Simulation summary

1. cubic In6LuScO2 (Fm-3m), same cell size and shape as Y6LuScO2: MACE-MPA-0 (machine-learned potential) frequency of the lowest Γ-point optical mode (negative values denote imaginary frequencies) -94.08 cm-1
2. Ba2SrCu3O6 (C2/m): HSE06 atomic volume 14.5 Å^3/atom
3. tetragonal Al2SSe2 (I41md), same cell size and shape as Ga2SSe2: PBEsol+D3 computed VBM–CBM gap 2.56 eV
4. tetragonal MgHgSi2P4 (I-4): r²SCANh computed VBM–CBM gap 2.27 eV